Simulation summary

Compound  Space group  Functional  Bulk modulus B0 [GPa]
Y2PS  R-3m, No. 166  r2SCAN  92
HfTi7N8 (hafnium titanium nitride)  Fm-3m, No. 225  r2SCAN  291
cubic hafnium pyrovanadate  Pa-3, No. 205  r2SCAN+U  78
CaF2-type platinum dialuminide  -  r2SCAN+rVV10  145